1. the gas-phase reaction P(OtBu)3 + NH3 → P(NH2)(OtBu)2 + tBuOH: CCSD(T)//PBE0-D3(BJ) (remark: not checked against measurements) reaction enthalpy at 298 K 36.5 kJ/mol
2. germanium–palladium neutral-atom pair in isolation, lowest-lying state found, measured from the free-atom dissociation limit: scalar-relativistic CCSD(T) (remark: not checked against measurements) pair interaction energy at an interatomic distance of 1.4 Å 21.44 eV, pair interaction energy at an interatomic distance of 1.5 Å 11.75 eV, pair interaction energy at an interatomic distance of 1.6 Å 5.648 eV, pair interaction energy at an interatomic distance of 1.8 Å -0.486 eV, pair interaction energy at an interatomic distance of 2 Å -2.576 eV
3. gas-phase dissociation SiCl2(OSiMe3) → SiCl2 + OSiMe3: ωB97M-V//ωB97X-D3(BJ) (remark: not checked against measurements) energy required to break the bond at T = 0 K 3.71 eV
4. (3-aminopropyl)triethoxysilane adsorbed on hydroxylated α-Al2O3(0001), with 15.3 bridging OH per nm², coverage 0.73 per nm², intact: rev-vdW-DF2//r2SCAN+rVV10 (remark: not checked against measurements) E_slab+ads − E_slab − E_ads,free -1.30 eV
5. clean Ru(0001) surface, bis(acetylacetonato)dicarbonylruthenium adsorbed on a full inhibitor layer of (dimethylamino)trimethylsilane (bound by SiMe3(NMe2) → SiC5H14N* + ½ H2; 1.9 per nm²), less one molecule per cell,, simulation cell cross-section 1.57 nm²: transition-state theory on r2SCAN+rVV10 (remark: not checked against measurements; with estimated vibrations) molecular desorption activation energy from the local Arrhenius slope at 250 °C 2.88 eV, log10(A_des / s⁻¹) for molecular desorption at 250 °C 20.4, log10 of the rate constant for non-dissociative desorption in s⁻¹ at 150 °C -13.9, log10 of the rate constant for non-dissociative desorption in s⁻¹ at 250 °C -7.3, log10 of the rate constant for non-dissociative desorption in s⁻¹ at 350 °C -2.9
6. the reaction 1.321 NbSi2(s) + NbCl5(g) → 0.4643 Nb5Si3(s) + 5/4 SiCl4(g): rev-vdW-DF2 (remark: this method missed its lab check, putting depositions too far uphill) electronic reaction energy ΔE_r -0.49 eV, Gibbs free energy of reaction at 200 °C and 1 bar partial pressure of each gas -0.55 eV, Gibbs free energy of reaction at 300 °C and 1 bar partial pressure of each gas -0.56 eV, Gibbs free energy of reaction at 400 °C and 1 bar partial pressure of each gas -0.57 eV
7. polar orthorhombic (Pca21) Hf0.5Zr0.5O2 with Al on 12.5% of the cation sites and Nb on 12.5% of the cation sites, stress-free, one quasi-random Hf12Zr12Al4Nb4O64 cell: HSE06 on r2SCAN+rVV10 geometries (remark: not checked against measurements) calculated energy band gap (counting any defect levels) 4.59 eV
8. bare RuAl(110), surface Ru atom (bonded to 6 Al and 4 Ru, and to 2 C of the adsorbate; 0.2 Å above the adsorbate-free surface's top heavy atom) beside intact adsorbed W(CO)6, coverage 1.00 per nm²: r2SCAN on r2SCAN+rVV10 geometries (remark: at best metastable, as a reacted form is lower) Bader atomic charge q(Ru) in the electronic ground state -1.03 e, Ru Bader charge (core-hole state, incl. hole charge) -1.01 e
9. gaseous SbClBr⁻, triplet, anion of: bromochloroantimony: PBE0-D3(BJ)//ωB97X-D3(BJ) (remark: a ground state's spin is unsure) singlet–triplet splitting ΔE_ST (singlet minus triplet, no ZPE) 0.06 eV
10. single Pd adatom on a 1-ML pseudomorphic Pd film on Cu(111): r2SCAN+rVV10 (remark: not checked against measurements; the adatom is metastable, as it's lower once it enters or rearranges the surface; a lower route may have been missed; the added element's arrangement is assumed) surface migration energy by the hopping mechanism, easiest direction 0.199 eV
11. clean W(110) surface, reaction [C7H5O]* + Hf(NMe2)4 → NMe2* + [C7H5O]Hf(NMe2)3* (Hf(NMe2)4 = tetrakis(dimethylamido)hafnium) at a full inhibitor layer of benzaldehyde (bound by benzaldehyde → C7H5O* + ½ H2; 2.0 per nm²), simulation cell cross-section 1.48 nm²: optB88-vdW//r2SCAN+rVV10 (remark: not checked against measurements; an unconfirmed saddle) energy of the transition state with respect to the separated reactants -0.04 eV, E_a from the adsorbed state 0.91 eV
12. NH₂-terminated AlN(0001) with NH₃ replacing NH₂ on one in four of the top Al atoms, C atom (in C5HF6O2, which has no bond to the surface; bonded to 3 F and C; one of 2 alike) of reacted hexafluoroacetylacetone (enol) (split into C5HF6O2 (with no bond to the surface) and H (on N)), surface coverage 1.00 nm⁻²: r2SCAN+rVV10 (remark: the slab has an unscreened polarization field; other products may be lower) min. C-F bond distance 1.34 Å, longest C–F bond 1.36 Å, r(C-C) 1.55 Å, z coordinate relative to the highest non-hydrogen atom of the slab without adsorbate 3.4 Å